We ran r²SCAN+SOC on Sn substituting for Si in AuSiY in P63/mmc (1/8 substitution) and found that its average DOS within approximately ±0.4 eV of the Fermi level is 0.401 states/eV per atom.